compound	space group	theory	remark	computed direct gap E<sub>g</sub>^dir [eV]
Dy2 K2 Np1 Se6	No. 12	HSE06 hybrid DFT	4f levels left out	2.56